When hexagonal GaN (P63mc) with Hf substituting for 2.78% of the Ga atoms (1.2×10²¹ cm⁻³) (periodic charge-neutral doping, pristine r2SCAN lattice constants, SOC not included) is calculated with HSE06 on r²SCAN geometries (remark: not checked against measurements), the Fermi energy referenced to the CBM (RBA, dopant-free host, same electron density) is 1.329 eV and the density of states at the Fermi energy for a rigid-band model of the pristine host with equal electron density is 2e+21 per eV per cm³.

We ran DD-PBE0 on HSE06 geometries on Sb on Y's site in cubic Y2O3 (Ia-3) (charge -3, spin 1/2, on the Y site with 6 O at a mean 2.28 Å, about C2 symmetry, nucleus: Y with 6 O at 2.19 to 2.35 Å, 5.85 Å from the atom with the most spin, mean of 2 alike) (remark: this charge is never the stable one; the isotropic part lacks core polarization) and found that its ⁸⁹Y isotropic hyperfine coupling constant is -4.03 MHz and its ⁸⁹Y dipolar hyperfine coupling constant T (A∥ = A_iso + 2T) is -0.21 MHz.

We ran r2SCAN meta-GGA on interstitial oxygen near the interface between amorphous HfO2 and the underlying amorphous In3GaZn2O8 (d = 0.5 Å from interface 2 (a-In3GaZn2O8 side), Hf_1O_1Zn_2 neighbour shell at q = 0, Hf_2Zn_1 at q = -2) (remark: one site in one model; the glass itself may hold the carrier; includes a wider rearrangement of the stack; the defect moves or rebonds away from this site; the same calculation in HSE06 missed its lab check) and found that its (0/-2) charge transition level above the VBM of amorphous In3GaZn2O8 is 0.71 eV.

When the P interstitial in α-alumina (defect charge -1, conc. 1E20 cm-3, w/o free-carrier scattering, directional avg.) is calculated with HSE06 (partly with r²SCAN force constants) + T-matrix and Boltzmann transport (remark: the same calculation in r2SCAN missed its lab check on dopants that give free carriers; the defect's scattering is probably a little low), the lattice thermal conductivity at 300 K with a boundary scattering length of 20 nm is 9.21 W/mK, the lattice thermal conductivity at 300 K with a boundary scattering length of 100 nm is 13.3 W/mK and the lattice thermal conductivity at 300 K with a boundary scattering length of 1000 nm is 18.9 W/mK.